Calculated properties

An O atom (bonded to 3 In and 1 Zn; 3.79 Å from the defect) at interstitial H (charge +1; as a hydroxyl; nearest metals Zn at 2.3 Å, Zn at 2.5 Å, Zn at 2.5 Å, In at 2.6 Å and Ga at 2.7 Å) in amorphous indium gallium zinc oxide with an atomic ratio of In:Ga:Zn = 1:1:4 was studied in LAK on r2SCAN geometries (remark: such values missed their lab check; a learned potential made the glass), where its electric quadrupole coupling constant C_Q of the O-17 nucleus equals -2.34 MHz.

An O atom (bonded to 2 Ga and 1 Zn at 1.84 to 1.93 Å) in InGaZnO4 in a low-density amorphous state at 5.53 g/cm³ (quenched structure 3, no defects) was studied in r2SCAN meta-GGA (remark: such values missed their lab check; a learned potential made the glass), where its electric quadrupole coupling constant C_Q of the O-17 nucleus equals 6.09 MHz and its quadrupolar asymmetry parameter ηQ equals 0.67.

Within HSE06 on r2SCAN geometries, an O atom (bonded to 1 In and 2 Ga at 1.80 to 2.02 Å) in amorphous In-Ga-Zn oxide (In:Ga:Zn = 2:1:1) (defect-free, quenched sample 4) (remark: such values missed their lab check; a learned potential made the glass) is found to have an electric quadrupole coupling constant C_Q of the O-17 nucleus of 4.89 MHz.

Within HSE06 on r2SCAN geometries, an O atom (bonded to 2 In and 2 Zn; 3.76 Å from the defect) at an O vacancy holding two H (charge +2; as one H on metal and a hydroxyl; the missing O was bonded to 1 In, 1 Ga and 2 Zn; nearest metals In at 2.0 Å, Zn at 2.2 Å, Zn at 2.4 Å, Ga at 2.6 Å and Zn at 3.5 Å) in amorphous indium gallium zinc oxide with an atomic ratio of In:Ga:Zn = 1:1:2 (remark: such values missed their lab check; a learned potential made the glass; includes a lasting rearrangement of the glass) is found to have an electric quadrupole coupling constant C_Q of the O-17 nucleus of 1.99 MHz.

An O atom (bonded to 3 In and 1 Zn; 3.40 Å from the defect) at an O vacancy (charge +2; the missing O was bonded to 2 In and 1 Zn; nearest metals Zn at 2.0 Å, In at 2.3 Å, In at 2.6 Å, Ga at 3.2 Å and Zn at 3.3 Å) in amorphous indium gallium zinc oxide with an atomic ratio of In:Ga:Zn = 3:1:2 was studied in r2SCAN meta-GGA (remark: such values missed their lab check; a learned potential made the glass), where its electric quadrupole coupling constant C_Q of the O-17 nucleus equals -1.21 MHz and its quadrupolar asymmetry parameter ηQ equals 0.76.

An O atom (bonded to 3 In and 1 Ga; 2.68 Å from the defect) at interstitial H (charge +1; as a hydroxyl; nearest metals In at 2.6 Å, Zn at 2.7 Å, In at 2.7 Å, Ga at 2.7 Å and In at 2.8 Å) in amorphous indium gallium zinc oxide with an atomic ratio of In:Ga:Zn = 3:1:1 was studied in HSE06 on r2SCAN geometries (remark: such values missed their lab check; a learned potential made the glass), where its electric quadrupole coupling constant C_Q of the O-17 nucleus equals -2.41 MHz.

Within HSE06 on r2SCAN geometries, an O atom (bonded to 4 Zn; 3.70 Å from the defect) (the higher in coupling of 2 such) at interstitial H (charge -1; as a hydroxyl; nearest metals Zn at 2.3 Å, Zn at 2.4 Å, Ga at 2.5 Å, Zn at 2.5 Å and Zn at 2.6 Å) in amorphous Ga-Zn mixed oxide with a molar Ga-to-Zn ratio of 1:5 (remark: such values missed their lab check; a learned potential made the glass; it may ionize in a larger cell; metals trap two of the electrons, and in HSE06 such forms are almost never as stable as charge +1; includes a lasting rearrangement of the glass; the sign means little, as η is near 1) is found to have an electric quadrupole coupling constant C_Q of the O-17 nucleus of 1.24 MHz.

An O atom (bonded to 1 Ga and 3 Zn; 3.36 Å from the defect) at an O vacancy holding one H (charge -1; as H on metal; the missing O was bonded to 2 Ga and 2 Zn; nearest metals Ga at 1.3 Å, Zn at 1.8 Å, Zn at 2.0 Å, Zn at 3.1 Å and Ga at 3.6 Å) in amorphous In-Ga-Zn oxide (In:Ga:Zn = 1:3:6) was studied in r2SCAN meta-GGA (remark: such values missed their lab check; a learned potential made the glass; metals trap two of the electrons, and in HSE06 such forms are almost never as stable as charge +1; includes a lasting rearrangement of the glass), where its electric quadrupole coupling constant C_Q of the O-17 nucleus equals 2.53 MHz and its quadrupolar asymmetry parameter ηQ equals 0.75.

An O atom (bonded to 1 In and 2 Zn; 3.29 Å from the defect) at interstitial H (charge +1; as a hydroxyl; nearest metals Zn at 2.6 Å, In at 2.7 Å, Zn at 2.8 Å, In at 2.9 Å and In at 3.2 Å) in amorphous In-Zn oxide (In:Zn = 5:1) was studied in HSE06 on r2SCAN geometries (remark: such values missed their lab check; a learned potential made the glass), where its electric quadrupole coupling constant C_Q of the O-17 nucleus equals 5.54 MHz.

An O atom (bonded to 1 In and 3 Zn; 3.17 Å from the defect) at interstitial H (charge -1; as a hydroxyl; nearest metals In at 2.3 Å, Zn at 2.4 Å, Zn at 2.6 Å, In at 2.7 Å and Zn at 2.7 Å) in amorphous In-Zn mixed oxide with a molar In-to-Zn ratio of 1:3 was studied in HSE06 on r2SCAN geometries (remark: such values missed their lab check; a learned potential made the glass; it may ionize in a larger cell; metals trap two of the electrons, and in HSE06 such forms are almost never as stable as charge +1), where its electric quadrupole coupling constant C_Q of the O-17 nucleus equals 1.60 MHz.

An O atom (bonded to 2 In and 1 Ga at 1.85 to 2.26 Å) in amorphous indium gallium zinc oxide with an atomic ratio of In:Ga:Zn = 2:2:1 (quenched structure 4, no defects) was studied in r2SCAN meta-GGA (remark: such values missed their lab check; a learned potential made the glass), where its electric quadrupole coupling constant C_Q of the O-17 nucleus equals 4.99 MHz and its quadrupolar asymmetry parameter ηQ equals 0.61.

An O atom (bonded to 4 In; to 3 In without the defect; 3.92 Å from the defect) at an O vacancy holding one H (charge +1; as H on metal; the missing O was bonded to 4 In; nearest metals In at 1.8 Å, In at 2.6 Å, In at 2.6 Å, In at 3.6 Å and In at 3.6 Å) in In2O3 with an amorphous structure was studied in LAK on r2SCAN geometries (remark: such values missed their lab check; a learned potential made the glass; includes a lasting rearrangement of the glass), where its electric quadrupole coupling constant C_Q of the O-17 nucleus equals 1.71 MHz.